TaW2Mo (P4mm) by PET-OMat-S (machine-learned potential) (remark: without LO-TO splitting) -> highest phonon wavenumber at q = 0 (without LO–TO splitting) 241 cm-1
N$_{2}$TaW (P3m1) by r2SCAN+SOC -> density of states within about 0.4 eV of the Fermi energy 0.550 states/eV per atom
ScBiS3 (P21/m), (100) surface, 6.1 Å film by optB86b-vdW -> ionization potential 6.0 eV
ordered Cd$_{0.75}$Zn$_{0.25}$S (P-4m2), In$_{\mathrm{Cd}}$ center (site 2 of 2), 1 out of 12 by rVV10 -> calculated largest gap near E$_{F}$ 0.854 eV, calculated gap between the highest occupied and lowest unoccupied levels 0.000 eV